DFT results

Sc4IrAg2Zn [R-3m]
functional: r2SCAN
energy of formation: -0.55 eV per atom

Ti3Ru2Ga3 [P-62m]
functional: MS1
remark: doubtful: it includes the strain energy of another functional's geometry
energy of formation: -0.55 eV per atom

SnGe2SeTe2 [Immm]
functional: LAK
remark: doubtful: it includes the strain energy of another functional's geometry
energy of formation: 0.03 eV per atom

AgCuF6 [R-3]
functional: PBEsol
energy of formation: -1.19 eV per atom